r2SCAN meta-GGA run on Li2RhCdIn [R-3m], element: Rh finished: avg. screening shift (Rh 3d5/2) = 0.39 eV